DFT results

formula & symmetry & method & result \\
\hline
BaCo4InO7 & P1 & r²SCAN+U & averaged Ba self-IFC 68 N/m; averaged Co self-IFC 226 N/m; averaged In self-IFC 241 N/m; averaged O self-IFC 181 N/m \\
Ga₂SiSe & I4̄2d, no. 122 & r2SCAN & averaged Ga self-IFC 135 N/m; averaged Si self-IFC 198 N/m; averaged Se self-IFC 116 N/m \\
TbBi₂O₄I & P4/mmm, no. 123 & r2SCAN & averaged Tb self-IFC 181 N/m; averaged Bi self-IFC 203 N/m; averaged O self-IFC 148 N/m; averaged I self-IFC 43 N/m \\
SrNi(SO4)2 & R-3 & r²SCAN+U & averaged Sr self-IFC 66 N/m; averaged Ni self-IFC 184 N/m; averaged S self-IFC 1244 N/m; averaged O self-IFC 369 N/m \\
Ba₂CaCu₃F₁₄ & C2/c, no. 15 & r2SCAN & averaged Ba self-IFC 79 N/m; averaged Ca self-IFC 128 N/m; averaged Cu self-IFC 354 N/m; averaged F self-IFC 108 N/m \\
LiFeGe₂O₆ & C2/c, no. 15 & r²SCAN+U & averaged Li self-IFC 40 N/m; averaged Fe self-IFC 255 N/m; averaged Ge self-IFC 574 N/m; averaged O self-IFC 265 N/m \\
PdSnF₆ & P3̄1c, no. 163 & r2SCAN & averaged Pd self-IFC 215 N/m; averaged Sn self-IFC 538 N/m; averaged F self-IFC 134 N/m \\
ThCu₂ & P6/mmm, no. 191 & r2SCAN & averaged Th self-IFC 89 N/m; averaged Cu self-IFC 79 N/m \\